HSE06 gives an Al substitutional on Si in FeSi2 (space group P4/mmm, tetragonal) (1 in 36) a substitutional energy of -0.77 eV. HSE06 gives a (10-10)-oriented In2Ga4As3Sb3 surface (space group P31m, trigonal) (19.1 Å film) an electron affinity (EA) of 3.99 eV. PBEsol predicts that the (100) surface of Zn2InAl2 (space group I4/mmm) (4.0 Å film) (remark: doubtful) has an electronic DOS in a window of about ±0.2 eV centered on the Fermi energy of 0.670 states/eV per atom. r²SCAN gives a (11-20)-oriented Co5NiCu surface (space group R3m, rhombohedral) (6.1 Å film) a net magnetic moment μ of 1.45 μB per atom. TASK gives a Sn substitutional on vanadium in LiVN2 (space group I-42d, tetragonal) (1 in 10) a net spin magnetic moment per cell of 1 Bohr magnetons and a largest on-site spin moment of 0.076 Bohr magnetons. HSE06 gives Mg3ZnW4O16 (space group C2, monoclinic) an enthalpy of mixing ΔH_mix from the P2/c end members ZnWO4 and MgWO4 of -0.179 meV/atom. HSE06 gives a (001)-oriented Rb2SrSnTe4 surface (space group I-42m, tetragonal) (19.9 Å film) an electron affinity (EA) of 3.91 eV. PBEsol gives a Ga substitutional on Ti in Ti3Se4 (space group P63/m, hexagonal) (8.33% Ga) an electronic DOS in a window of about ±0.4 eV centered on the Fermi energy of 0.632 states/eV per atom. PBEsol predicts that a Cl substitutional on S in ordered Mg0.75Cd0.25S (space group P-43m, cubic) (1 in 16) has a computed widest gap in the density of states around EF of 2.454 eV and a computed highest occupied to lowest unoccupied eigenvalue gap of 0.000 eV. As measured, LuVO4 (I41/amd) has a = 7.026, c = 6.231 Å (zircon). HSE06 predicts that zircon-type LuVO4 (space group I41/amd, tetragonal) has a length of lattice vector a of 7.035 Å and a c-axis lattice parameter of 6.210 Å. SOGGA11 gives a neutral missing Cu atom in Mg3Y2Cu (space group R-3m, rhombohedral) (24-atom cell) an electronic DOS in a window of about ±0.4 eV centered on the Fermi energy of 0.996 states/eV per atom. HSEsol gives a (010)-oriented K2ThAu2Te4 surface (space group C2/m, monoclinic) (9.1 Å film) a computed Eg^dir of 1.528 eV.